Simulation summary

Q: What does PBE give for Fe4Ni in Fmmm (+2% biaxial strain in the (001) plane)?
A: The D(E) averaged from about 0.2 eV below to about 0.2 eV above E_F is 1.032 states/eV per atom, the spin polarization P close to the Fermi level is -3.87 % and the highest spin moment of any atom is 2.503 μ_B.

Task: estimate the r2SCAN+D3(BJ) result for AuO2F6 in P-1 (remark: doubtful: the average over energy may be far from the value at the Fermi level itself, and can even change the other way).
Answer: D(E) averaged from about 0.2 eV below to about 0.2 eV above E_F 0.705 states/eV per atom